Computed values

Task: estimate the DFT (PBEsol) result for tin incorporated on the bismuth sublattice in AsBiLa2 (R-3m, no. 166) (1 of 7 replaced).
Answer: N(E) within ~0.4 eV of E_F 0.363 states/eV per atom

Q: What does HISS give for a (0001) film of intermetallic BaPb3 (around 14 angstroms thick, outermost lead swapped out for antimony)?
A: The N(E) within ~0.2 eV of E_F is 0.531 states/eV per atom.

Q: What does DFT (PBEsol) give for molybdenum manganese telluride (Mo6MnTe6) (C2/m, no. 12) (remark: not the ground state)?
A: The N(E) within ~0.4 eV of E_F is 0.235 states/eV per atom, the near-E_F spin polarization is -20.51 % and the largest on-site spin moment is 4.567 μ_B.

Task: estimate the DFT (r2SCAN) result for a (110)-oriented surface of intermetallic Mg3Zn2Sn (P4/mmm, no. 123) (7.0 Å thick).
Answer: surface energy 0.66 J/m²

Task: estimate the GW (G₀W₀@r2SCAN) result for Al4NP2As (Pmm2).
Answer: calculated max. energy gap near E_F 1.663 eV and calculated energy separation between the highest filled and lowest empty states 1.663 eV

Task: estimate the optB88-vdW result for a (10-10)-oriented surface of intermetallic BaRh2In (P6_3/mmc, no. 194) (4.0 Å thick) (remark: doubtful).
Answer: N(E) within ~0.2 eV of E_F 1.300 states/eV per atom

Task: estimate the DFT (r2SCAN) result for AlB2N2P (P3m1, no. 156).
Answer: N(E) within ~0.4 eV of E_F 0.060 states/eV per atom

Task: estimate the optB88-vdW result for Na4AuCoO5 (Cmcm).
Answer: largest on-site spin moment 2.786 μ_B